DFT results

crystal & symmetry & system & functional & remark & CBM effective mass [m_0] \\
\hline
AlIn4Sb3As2 & Imm2, #44 & - & TASK & - & 0.05 \\
Al4CdMgO8 & F-43m, #216 & - & r2SCAN+D3(BJ) & - & 0.37 \\
In2P2S2Te3Se3 & P1, #1 & - & DFT-PBEsol & - & 0.75 \\
Li4Ag4SeS3 & Cm & - & DFT-r2SCAN & - & 0.28 \\
Ga2Al2PAs2Sb & P1, #1 & - & DFT-PBEsol & - & 0.12 \\
CuCa2O2Br & R-3m, #166 & - & LDA+U & - & 0.59 \\
Mg6Te5S & P31m, #157 & - & DFT-PBEsol & - & 0.19 \\
Na2SnGeCl6 & R3 & - & DFT-PBEsol & - & 0.83 \\
calcium trisulfide (CaS3) & Aea2, #41 & - & BEEF-vdW & - & 0.75 \\
strontium zinc oxide (SrZnO2) & P3121, #152 & - & DFT-r2SCAN & - & 0.38 \\
BaSeI & Immm & - & MVS & - & 0.94 \\
Sn2PtPdS8 & P-1, #2 & - & r2SCAN+D3(BJ) & - & 0.59 \\
Ga2InSc2N5 & I4mm, #107 & - & DFT-r2SCAN & - & 0.13 \\
SnCs2BrI3 & Immm, #71 & - & DFT-r2SCAN & - & 0.15 \\
Ta3NbCo4Si4 & P-43m & - & M06-SX & - & 1.06 \\
Na2Mg2AsBi & P4mm & - & DFT-PBEsol & doubtful: the gap is so narrow that the bands may be inverted & 0.05 \\
Rh4As4SO3 & Cm, #8 & - & r2SCAN+D3(BJ)-ATM & - & 0.71 \\
InTlCs2Te2 & Pm, #6 & 1 + 1 superlattice & AK13 & doubtful & 0.72 \\
TiAg2K2Se4 & C222, #21 & - & DFT-r2SCAN & doubtful & 0.94 \\
Sc2O2Se & P-3m1, #164 & - & DFT-r2SCAN & - & 0.77 \\
Al4N3P & Cm, #8 & - & DFT (LDA) & - & 0.28 \\
Si2ClF5 & I4mm, #107 & - & DFT-PBEsol & - & 1.02 \\
AgAl3P2Se2 & P-4m2 & - & DFT-PBEsol & - & 0.39 \\
HfPbSc2O6 & R3, #146 & - & DFT-PBEsol & - & 1.06 \\